DFT results

## SnPdAg2 (Pmmn, No. 59), (100)-oriented surface, 4.6-Å-thick slab
PET-MAD-S 1.6 (machine-learned potential) results
surface energy γ: 0.82 J m⁻²

## indium (Cmce, No. 64), (001)-oriented surface, 12.6-Å-thick slab
PBE+D3(BJ) results
remark: doubtful
near-Fermi-level density of states (DOS, window half-width ≈ 0.2 eV): 0.372 states/eV per atom

## indium arsenide, slab model of the (110) surface, thickness ≈ 11 Å
PBE0@PBE results
electron affinity (EA): 3.78 eV

## Al2AsSb (P3m1, No. 156)
DFT-PBEsol results
C33: 126.4 GPa
C44: 25.69 GPa

## Ag (R-3m)
DFT-r2SCAN results
near-Fermi-level density of states (DOS, window half-width ≈ 0.2 eV): 0.269 states/eV per atom
average band velocity magnitude at EF: 13.78 10⁵ m/s

## aluminum arsenide, slab model of the (110) surface, thickness ≈ 14 Å
DFT-PBEsol results
ionization potential (IP): 5.37 eV

## Hf3S4 (C2/m), (001) surface, 16.9 Å film
DFT-PBE results
remark: doubtful: it includes the strain energy of another functional's geometry
surface energy γ: 0.48 J m⁻²

## CuCoAs4 (P-1, No. 2), (110)-oriented surface, 8.7-Å-thick slab
DFT-PBE results
surface energy γ: 0.44 J m⁻²

## SnSiGe2 (Pmn21, No. 31)
DFT-PBE results
remark: doubtful: it includes the strain energy of another functional's geometry
E_f: 0.07 eV atom⁻¹

## SnTiO4 (I-4m2, No. 119)
DFT-PBE results
remark: doubtful: it includes the strain energy of another functional's geometry
E_f: -2.13 eV atom⁻¹

## GeSi9 (Cm, No. 8), B incorporated on the Si sublattice (B(Si)) (site 1 of 5), on 1 of 27 sublattice sites
DFT-PBEsol results
remark: doubtful
energy of substitution: 0.59 eV

## CsCl-type RbBr (Pm-3m), (110) surface, 8.6 Å film
DFT-HSE06 results
calculated Eg^dir: 4.647 eV
measured: bulk RbBr (Fm-3m): band gap 7.7 eV (single crystal)

## Pt2Ti2SiGe (P-4m2, No. 115), Co incorporated on the Pt sublattice (Co(Pt)), on 1 of 8 sublattice sites
DFT-r2SCAN results
lattice parameter along the a axis: 4.148 Å
lattice parameter c: 5.874 Å
avg. dopant–NN distance (8 neighbors): 2.435 Å
ΔV/V (per-atom volumes): -1.934 %

## Al3CoRu2 (Cmmm, No. 65), neutral vacancy on the Ru sublattice (V(Ru)), 24 atoms per supercell, pure elements as reference
r²SCAN+rVV10 results
E_form: 1.77 eV

## FeNiB2 (Pmn21), (100) surface, 6.1 Å film
DFT-PBE results
remark: doubtful
near-Fermi-level density of states (DOS, window half-width ≈ 0.2 eV): 0.532 states/eV per atom

## rocksalt tin arsenide, P incorporated on the As sublattice (P(As)), on 1 of 16 sublattice sites
DFT-PBE results
lattice parameter along the a axis: 5.795 Å
avg. dopant–NN distance (6 neighbors): 2.842 Å
ΔV/V (per-atom volumes): -0.679 %

## Zn2Co3O8 (P63mc, No. 186)
DFT-PBEsol results
largest on-site spin moment: 0.632 μ_B

## tantalum pentoxide (Pmmn, No. 59), (010)-oriented surface, 19.7-Å-thick slab
DFT-PBE results
ionization potential (IP): 5.61 eV

## cesium iodide, slab model of the (110) surface, roughly 11 Å in thickness, outermost Cs sites occupied by Tl
HSEsol results
calculated Eg^dir: 3.592 eV

## Ge2Si (Pm, No. 6), neutral vacancy on the Si sublattice (V(Si)) (site 1 of 4), cell size N_atoms = 24
vdW-DF-cx results
calculated occupied-unoccupied gap: 0.000 eV

## rocksalt cadmium oxide, (110)-oriented surface, 6.6-Å-thick slab
BLYP results
near-Fermi-level density of states (DOS, window half-width ≈ 0.2 eV): 0.204 states/eV per atom

## SnGeS2 (Cm, No. 8)
DFT (LDA) results
lattice parameter along the a axis: 6.730 Å
cell parameter along the b axis: 3.864 Å
lattice parameter c: 6.745 Å
ρ_calc: 5.123 g/cm3
mean nearest-neighbor separation: 2.640 Å
conventional unit-cell parameter β: 109.2 deg

## WGeSi (Cmcm, No. 63), (010)-oriented surface, 8.1-Å-thick slab
DFT-r2SCAN results
near-Fermi-level density of states (DOS, window half-width ≈ 0.2 eV): 0.513 states/eV per atom

## 1T-nickel ditelluride (P-3m1, No. 164)
DFT (LDA) results
remark: doubtful: it includes the strain energy of another functional's geometry
E_f: -0.23 eV atom⁻¹
measured: formation enthalpy -21 kcal/mol (298 K)

## Sb4SeTe5 (P2/m, No. 10), atomically thin sheet, 2L
r²SCAN+D3(BJ) results
electron affinity (EA): 4.32 eV

## TaSn3Se8 (C2/m), sheet, 2 layers
DFT (LDA) results
workfunction: 5.67 eV

## SnGe (Fmmm)
DFT-PBEsol results
near-Fermi-level density of states (DOS, window half-width ≈ 0.4 eV): 0.419 states/eV per atom

## 1T-tin diselenide, atomically thin sheet, 1L
DFT-PBE results
ionization potential (IP): 5.78 eV

## AlGaS3 (C2/m, No. 12), (010)-oriented surface, 3.6-Å-thick slab
PW91 results
remark: doubtful: it includes the strain energy of another functional's geometry
surface energy γ: 0.24 J m⁻²

## RuNiAgAl2 (I4mm), Pd substituting for Ru, 1 in 5
AM05 results
near-Fermi-level density of states (DOS, window half-width ≈ 0.4 eV): 0.420 states/eV per atom

## NbW2 (I4/mmm), (100) surface, 4.8 Å film
DFT-PBE results
near-Fermi-level density of states (DOS, window half-width ≈ 0.2 eV): 1.593 states/eV per atom

## Hf3Ge2 (P4/mbm, No. 127)
PET-OMat-S (machine-learned potential) results
E_f: -0.69 eV atom⁻¹